Simulation summary

Q: What does r2SCAN give for cleavage through a sheet of interstitial H in the (10-10) plane of Si3N4 [P63/m] (β-Si3N4-type structure, 4.53 H per nm² or 1 per primitive cell of the plane, neutral cell, cut between atomic planes 1.24 Å apart, with Si outermost on both sides, with H on the relaxed surface after cleaving) (remark: may depend on the slab's thickness; may be a surface state)?
A: The ionization energy from the highest occupied level of the H-containing surface is 3.92 eV.

Q: What does r2SCAN give for the (110) surface of ZnS [F-43m] (19.1 Å slab, relaxed in the 1×1 cell, cut between atomic planes 1.91 Å apart, with Zn and S outermost on both sides) (remark: may be a surface state)?
A: The E_vac − E_HOMO is 6.32 eV.

Q: What does r2SCAN give for the (111) surface of CeO2 [Fm-3m] (fluorite-type structure, 15.7 Å slab, relaxed in the 1×1 cell, cut between atomic planes 1.57 Å apart, with O outermost on both sides) (remark: may be a surface state)?
A: The E_vac − E_HOMO is 6.58 eV.

Q: What does r2SCAN give for (111) cleavage with H occupying interstitial sites on the fracture plane in cubic Si [Fd-3m] (Γ_H = 1.95 nm⁻² (1 per 4 primitive 2D cells), cell charge q = 0, cut between atomic planes spaced by 2.36 Å, post-cleavage state with H on the geometry-optimized surface) (remark: may be of another magnetic state; may depend on the slab's thickness; may be a surface state)?
A: The ionization energy from the highest occupied level of the H-containing surface is 4.71 eV.

Q: What does r2SCAN give for a (110)-oriented surface of cubic BN [F-43m] (19.1 Å thick slab, relaxed (1×1) surface cell, cleaved between planes 1.28 Å apart, both surfaces terminated by B and N) (remark: may be a surface state)?
A: The E_vac − E_HOMO is 6.90 eV.

Q: What does r2SCAN give for the (11-20) surface of Al2O3 [R-3c] (corundum-type structure, 16.6 Å slab, relaxed in the 1×1 cell, cut between atomic planes 0.54 Å apart, with O outermost on both sides) (remark: may be a surface state)?
A: The E_vac − E_HOMO is 7.24 eV.

Q: What does r2SCAN give for a (110)-oriented surface of cubic CaF2 [Fm-3m] (fluorite phase, 15.4 Å slab model, atomic positions optimized in a (1×1) cell, cleaved between atomic layers separated by 1.92 Å, each face exposing calcium and fluorine) (remark: may be a surface state)?
A: The E_vac − E_HOMO is 7.07 eV.

Task: estimate the r2SCAN result for the (10-10) surface of ZnO [P63mc] (wurtzite structure, 19.6 Å slab, relaxed in the 1×1 cell, cut between atomic planes 1.87 Å apart, with Zn and O outermost on both sides) (remark: may be a surface state).
Answer: E_vac − E_HOMO 5.89 eV

Task: estimate the r2SCAN result for a (10-10)-oriented surface of hexagonal GaN [P63mc] (wurtzite-type, 19.3 Å slab after structural relaxation in the 1×1 in-plane cell, cut through the 1.84 Å gap between atomic planes, Ga and N in the outermost layer of each face) (remark: may be a surface state).
Answer: E_vac − E_HOMO 5.87 eV

Task: estimate the r2SCAN result for (110) cleavage with H occupying interstitial sites on the fracture plane in cubic GaAs [F-43m] (8.8 H/nm² (2 per primitive surface cell), charge-neutral cell, cleaved across a 2.00 Å interlayer spacing, both sides terminated by Ga and As, H on the relaxed cleaved surface) (remark: may be a surface state).
Answer: ionization energy from the highest occupied level of the H-containing surface 4.95 eV

Q: What does r2SCAN give for a (110)-oriented surface of cubic NaCl [Fm-3m] (15.8 Å thick slab, relaxed (1×1) surface cell, cleaved between planes 1.98 Å apart, both surfaces terminated by Na and Cl) (remark: may be a surface state)?
A: The E_vac − E_HOMO is 6.52 eV.

Q: What does r2SCAN give for (110) cleavage with H occupying interstitial sites on the fracture plane in cubic InP [F-43m] (8.11 H/nm² (2 per primitive surface cell), charge-neutral cell, cleaved across a 2.09 Å interlayer spacing, both sides terminated by In and P, H on the relaxed cleaved surface) (remark: may be a surface state)?
A: The ionization energy from the highest occupied level of the H-containing surface is 5.25 eV.